At the r²SCAN+rVV10 level, SrBe(CN2)2 (Pnma) shows a B0 of 66 GPa.